Calculated properties

Q: What does LAK on r2SCAN geometries give for an O atom (bonded to 1 Ga and 2 Zn; 2.94 Å from the defect) at an O vacancy (charge +2; the missing O was bonded to 1 In, 1 Ga and 2 Zn; nearest metals Ga at 2.0 Å, Zn at 2.1 Å, Zn at 2.5 Å, In at 2.7 Å and Ga at 3.5 Å) in amorphous In-Ga-Zn-O (In:Ga:Zn = 1:3:2) (remark: such values missed their lab check; a learned potential made the glass; includes a lasting rearrangement of the glass)?
A: The quadrupole coupling C_Q of ¹⁷O is 4.01 MHz.

Task: estimate the HSE06 on r2SCAN geometries result for an O atom (bonded to 2 Ga and 2 Zn; 2.21 Å from the defect) at an O vacancy (charge +2; the missing O was bonded to 2 Ga and 2 Zn; nearest metals Ga at 2.1 Å, Ga at 2.3 Å, Zn at 2.4 Å, Zn at 2.7 Å and Ga at 3.6 Å) in amorphous Ga-Zn oxide (Ga:Zn = 2:1) (remark: such values missed their lab check; a learned potential made the glass).
Answer: quadrupole coupling C_Q of ¹⁷O -3.84 MHz

Q: What does r2SCAN with semicore states give for an O atom (bonded to 1 Ga and 2 Zn at 1.80 to 1.94 Å) in amorphous In-Ga-Zn-O (In:Ga:Zn = 1:3:6) (non-defective cell, melt-quench realization 7) (remark: such values missed their lab check; a learned potential made the glass)?
A: The quadrupole coupling C_Q of ¹⁷O is 5.05 MHz.

Task: estimate the HSE06 on r2SCAN geometries result for an O atom (bonded to 2 In and 3 Zn; to 1 In and 3 Zn without the defect; 3.81 Å from the defect) at interstitial H (charge -1; as a hydroxyl; nearest metals In at 2.6 Å, Zn at 2.7 Å, In at 2.7 Å, Zn at 2.9 Å and Zn at 2.9 Å) in amorphous In-Zn oxide (In:Zn = 1:3) (remark: such values missed their lab check; a learned potential made the glass; it may ionize in a larger cell; metals trap two of the electrons, and in HSE06 such forms are almost never as stable as charge +1; includes a lasting rearrangement of the glass).
Answer: quadrupole coupling C_Q of ¹⁷O -2.87 MHz

Q: What does HSE06 on r2SCAN geometries give for an O atom (bonded to 3 In and 2 Zn; 3.30 Å from the defect) at an O vacancy (charge +2; the missing O was bonded to 3 In and 1 Zn; nearest metals In at 2.0 Å, Zn at 2.4 Å, In at 2.5 Å, In at 2.6 Å and Zn at 3.2 Å) in non-crystalline In-Zn oxide of metal composition In:Zn = 2:1 (remark: such values missed their lab check; a learned potential made the glass)?
A: The quadrupole coupling C_Q of ¹⁷O is -2.41 MHz.

Task: estimate the LAK on r2SCAN geometries result for an O atom (bonded to 4 In; to 3 In without the defect; 3.28 Å from the defect) at an O vacancy (charge 0; the missing O was bonded to 4 In; nearest metals In at 1.8 Å, In at 2.1 Å, In at 2.2 Å, In at 2.8 Å and In at 3.5 Å) in amorphous In-Ga-Zn-O (In:Ga:Zn = 4:1:1) (remark: such values missed their lab check; a learned potential made the glass; includes a lasting rearrangement of the glass).
Answer: quadrupole coupling C_Q of ¹⁷O -2.01 MHz

Task: estimate the DFT (r2SCAN) result for an O atom (bonded to 4 Zn; 2.65 Å from the defect) at an O vacancy holding one H (charge -1; as H on metal; the missing O was bonded to 2 In and 2 Zn; nearest metals Zn at 1.5 Å, In at 1.7 Å, Zn at 2.1 Å, In at 2.5 Å and In at 3.5 Å) in amorphous In-Ga-Zn-O (In:Ga:Zn = 2:1:3) (remark: such values missed their lab check; a learned potential made the glass; it may ionize in a larger cell; metals trap two of the electrons, and in HSE06 such forms are almost never as stable as charge +1; the sign means little, as η is near 1).
Answer: quadrupole coupling C_Q of ¹⁷O 1.24 MHz and field-gradient asymmetry η 0.92

Task: estimate the LAK on r2SCAN geometries result for an O atom (bonded to 1 Ga and 3 Zn; 3.08 Å from the defect) at interstitial H (charge +1; as a hydroxyl; nearest metals Zn at 2.4 Å, Zn at 2.4 Å, Zn at 2.4 Å, Zn at 2.7 Å and Ga at 2.7 Å) in non-crystalline Ga-Zn oxide of metal composition Ga:Zn = 1:1 (remark: such values missed their lab check; a learned potential made the glass; the sign means little, as η is near 1).
Answer: quadrupole coupling C_Q of ¹⁷O -2.79 MHz

Task: estimate the HSE06 on r2SCAN geometries result for an O atom (bonded to 3 In; 2.96 Å from the defect) at an O vacancy with one H 3.7 Å away (charge -1; as H on metal; the missing O was bonded to 1 In and 2 Zn; the metals nearest to the vacant site are In at 1.7 Å, Zn at 1.8 Å, Zn at 1.9 Å, Zn at 2.5 Å and Zn at 3.2 Å) in InGaZnO4 (amorphous, low density, 5.24 g/cm³) (remark: such values missed their lab check; a learned potential made the glass; metals trap two of the electrons, and in HSE06 such forms are almost never as stable as charge +1).
Answer: quadrupole coupling C_Q of ¹⁷O 5.29 MHz

Q: What does LAK on r2SCAN geometries give for an O atom (bonded to 4 In at 2.10 to 2.38 Å) in non-crystalline In-Ga oxide of metal composition In:Ga = 3:1 (non-defective cell, melt-quench realization 5) (remark: such values missed their lab check; a learned potential made the glass)?
A: The quadrupole coupling C_Q of ¹⁷O is -2.86 MHz.

Q: What does HSE06 on r2SCAN geometries give for an O atom (bonded to 2 In and 2 Ga; 3.39 Å from the defect) at an O vacancy holding one H (charge +1; as H on metal; the missing O was bonded to 2 In and 1 Ga; nearest metals Ga at 1.9 Å, In at 2.3 Å, In at 2.6 Å, In at 3.2 Å and In at 3.4 Å) in non-crystalline In-Ga oxide of metal composition In:Ga = 2:1 (remark: such values missed their lab check; a learned potential made the glass)?
A: The quadrupole coupling C_Q of ¹⁷O is 2.51 MHz.

Q: What does LAK on r2SCAN geometries give for an O atom (bonded to 2 In and 2 Ga; to 1 In and 2 Ga without the defect; 2.52 Å from the defect) at an O vacancy with one H 2.7 Å away (charge -1; as H on metal; the missing O was bonded to 2 In and 2 Zn; the metals nearest to the vacant site are In at 1.7 Å, Zn at 1.9 Å, In at 2.0 Å, Zn at 2.7 Å and Ga at 3.6 Å) in amorphous In-Ga-Zn-O (In:Ga:Zn = 5:1:6) (remark: such values missed their lab check; a learned potential made the glass; it may ionize in a larger cell; metals trap two of the electrons, and in HSE06 such forms are almost never as stable as charge +1)?
A: The quadrupole coupling C_Q of ¹⁷O is -2.97 MHz.

Task: estimate the LAK on r2SCAN geometries result for an O atom (bonded to 1 In and 2 Ga; 3.71 Å from the defect) at interstitial H (charge -1; as a hydroxyl; nearest metals Zn at 2.3 Å, Zn at 2.4 Å, In at 2.5 Å, Zn at 2.7 Å and Ga at 2.8 Å) in amorphous In-Ga-Zn-O (In:Ga:Zn = 5:1:3) (remark: such values missed their lab check; a learned potential made the glass; the structure isn't a minimum in HSE06; it may ionize in a larger cell; metals trap two of the electrons, and in HSE06 such forms are almost never as stable as charge +1; includes a lasting rearrangement of the glass; the sign means little, as η is near 1).
Answer: quadrupole coupling C_Q of ¹⁷O 4.31 MHz

Q: What does DFT (r2SCAN) give for an O atom (neighbours Ga at 1.85 Å (which has 4 O), Ga at 1.90 Å (4 O), Zn at 1.94 Å (4 O); 2.88 Å from the defect) at an O vacancy (charge +2; the missing O was bonded to 1 Ga and 3 Zn; nearest metals Zn at 2.1 Å, Ga at 2.3 Å, Zn at 2.5 Å, Zn at 2.7 Å and Zn at 2.9 Å) in non-crystalline Ga-Zn oxide of metal composition Ga:Zn = 1:2 (remark: such values missed their lab check; a learned potential made the glass; includes a lasting rearrangement of the glass)?
A: The quadrupole coupling C_Q of ¹⁷O is 6.29 MHz and the field-gradient asymmetry η is 0.67.

Task: estimate the r2SCAN with semicore states result for an O atom (bonded to 3 In at 2.09 to 2.21 Å) (the lower in coupling of 2 such) in amorphous In-Ga-Zn oxide (In:Ga:Zn = 10:1:1) (defect-free, quenched sample 5) (remark: such values missed their lab check; a learned potential made the glass).
Answer: quadrupole coupling C_Q of ¹⁷O 3.21 MHz

Q: What does DFT (r2SCAN) give for an O atom (bonded to 3 Ga; 2.73 Å from the defect) at an O vacancy with one H 2.0 Å away (charge -1; as H on metal; the missing O was bonded to 3 Ga; the metals nearest to the vacant site are Ga at 1.2 Å, Ga at 1.5 Å, Ga at 2.9 Å, Ga at 3.3 Å and Ga at 3.5 Å) in non-crystalline Ga-Zn oxide of metal composition Ga:Zn = 5:1 (remark: such values missed their lab check; a learned potential made the glass; metals trap two of the electrons; includes a lasting rearrangement of the glass)?
A: The quadrupole coupling C_Q of ¹⁷O is 5.94 MHz and the field-gradient asymmetry η is 0.27.